Computed values

Formula; Case; Theory; Remark; Result
free-standing (101)-oriented anatase TiO2 film (I41/amd, 6 cation layers thick); N-doped on O sites in a 2×1 cell, 2 N and 1 O vacancy per 39 Å² cell, bare, dopants in the second cation layer; r2SCAN on r2SCAN+rVV10 geometries; not checked against measurements; "ΔE_sol (reactant NH3, product H2O) 2.640 eV per N; vacuum-level offset of the doped film minus that of the undoped film (dopant-side face relative to the opposite face) -0.07 eV"
a free-standing (110) film of 6 cation layers cut from rutile (P42/mnm) SnO2; 2×1 cell, bare, doped with 2 N for O and 1 O vacancy per 43 Å² cell, dopants in the second cation layer; PBEsol on r2SCAN+rVV10 geometries; not checked against measurements; "ΔE_sol (reactant NH3, product H2O) 2.468 eV per N; vacuum-level offset of the doped film minus that of the undoped film (dopant-side face relative to the opposite face) 0.16 eV"
polar o-phase (Pca21) HfO2 (100) film with 6 layers of metal ions and vacuum on both sides; polar axis c, 1×2 cell, bare, doped with 1 N for O and 1 F for O per 51 Å² cell, dopants in the outermost cation layer; r2SCAN on r2SCAN+rVV10 geometries; not checked against measurements; "solution energy of nitrogen for host + HF + NH3 → N-doped host + H2O 1.140 eV per N; vacuum-level offset of the doped film minus that of the undoped film (dopant-side face relative to the opposite face) -0.49 eV"
unsupported 6-cation-layer Hf0.5Zr0.5O2 (111) slab cleaved from the monoclinic P21/c phase; Hf and Zr in alternate planes, bare, doped with 2 N for O and 1 O vacancy per 49 Å² cell, dopants in the middle layers; one-shot HSE06 on r2SCAN+rVV10 orbitals and geometries; not checked against measurements; ΔE_sol (reactant NH3, product H2O) 2.991 eV per N